(0001) Ti3Pb surface (P63/mmc, No. 194), 9.5 Å slab by PBE -> density of electronic states g(E) within roughly 0.2 eV on either side of the Fermi level 1.506 states/eV per atom
(11-20) GeSi3C3Sn surface (R3m, No. 160), 8.4 Å slab by r²SCAN (remark: doubtful: it includes the strain energy of another functional's geometry) -> E_surf 1.03 J/m²
Bi2Sb2STeSe4 (Pm, No. 6), sheet, layer number N = 1 by LDA (remark: doubtful) -> ionization energy 5.81 eV
(11-20) CaBaS2 surface (R-3m, No. 166), 4.2 Å slab by HSE06@PBE -> EA 1.50 eV